First-principles data

Task: estimate the DD-RSH-CAM result for W incorporated on the La sublattice in hexagonal La2O3.
Answer: W–O nearest-neighbour bond length for charge -1 1.98 Å, distance of the W atom from the lattice site, charge -1 1.05 Å, W–O nearest-neighbour bond length for charge -2 2.07 Å, distance of the W atom from the lattice site, charge -2 1.12 Å, W–O nearest-neighbour bond length for charge -3 1.94 Å and distance of the W atom from the lattice site, charge -3 0.61 Å

Task: estimate the r2SCAN meta-GGA result for W incorporated on the Ga sublattice in rhombohedral GaInO4Zn (R3m).
Answer: W–O nearest-neighbour bond length for charge +3 1.83 Å, distance of the W atom from the lattice site, charge +3 0.00 Å, W–O nearest-neighbour bond length for charge +2 1.83 Å and distance of the W atom from the lattice site, charge +2 0.08 Å